* ScLu₃H₄O₄Se₄ (Cm): MACE-MPA-0+D3(BJ) (machine-learned potential) bulk modulus 67 GPa
* SnV₅ (Cmmm): GGA-PBEsol bulk modulus 182 GPa
* Lu₂O₂Se (P6₃/mmc): GGA-PBEsol bulk modulus 128 GPa
* Mn3CuFe2Ge6 (C2/m): PET-OMat-S (machine-learned potential) bulk modulus 127 GPa